{"compound": "the reaction Rh(CO)4* → Rh(CO)3* + CO* on Rh(111) precovered with 4.0 CO per nm²", "system": "1.01 nm² cell", "method": "optB88-vdW//rev-vdW-DF2", "remark": "the same calculation in rev-vdW-DF2 missed its lab check on clean surfaces' barriers; a ligand is bound by another atom than usual", "Ea from the adsorbed reactant [eV]": 0.10}
{"compound": "reaction Ru(EtCp)(dmpd)* → Ru(EtCp)* + dmpd* on Ru(0001) precovered with 5.0 O per nm²", "system": "1.59 nm² cell, dmpd: 2,4-dimethylpentadienyl", "method": "rev-vdW-DF2", "remark": "this method missed its lab check on clean surfaces' barriers; the barrier may be too high, as the path starts above the reactants' lowest state; the path may rise further; only an estimate, as no saddle converged", "Ea from the adsorbed reactant [eV]": 1.96, "ETS − E(gas-phase reactant) [eV]": 0.41}